Computed values

compound  symmetry  functional  result
Mn2Nb3V  P4/mmm, No. 123  r2SCAN  magnitude of the Mn quadrupole coupling constant 8.31 MHz; frequency of the uppermost Mn NQR line 2.49 MHz
Ba2SrSnSe4  P2/m  r2SCAN+rVV10  band-gap shift per unit pressure -102 meV/GPa; computed volume deformation potential of the band gap a_V 4.58 eV; computed dE_g^dir/d ln V 0.52 eV; bulk modulus 45.1 GPa